DFT results

MgO; a search for surface states (r²SCAN); calculated total extent of surface states into the band gap 1.35 eV; calculated in-gap extent of occupied surface states above the bulk VBM 0.00 eV; calculated energy depth to which empty surface states extend into the bandgap 1.35 eV
Al2Ge2O7 [C2/c]; a search for surface states (r²SCAN) (remark: may differ on a face or cut of like energy); calculated total extent of surface states into the band gap 0.24 eV; calculated in-gap extent of occupied surface states above the bulk VBM 0.05 eV; calculated energy depth to which empty surface states extend into the bandgap 0.19 eV
ZnBeS$_{2}$ [Cm]; a search for surface states (r²SCAN); calculated total extent of surface states into the band gap 0.30 eV; calculated in-gap extent of occupied surface states above the bulk VBM 0.00 eV; calculated energy depth to which empty surface states extend into the bandgap 0.30 eV